Calculated properties

Task: estimate the DD-PBE0 on HSE06 geometries result for a Ge vacancy complexed with a F interstitial defect in diamond-cubic germanium (at the measured lattice, charge -1, spin 1, about Cs symmetry, nucleus: Ge with 4 Ge at 2.45 to 2.47 Å, 4.17 Å from the atom with the most spin, mean of 2 alike) (remark: the ground state is unsure; probably depends on the cell's size).
Answer: net unpaired spin inside the atomic Voronoi polyhedron 0.034 electrons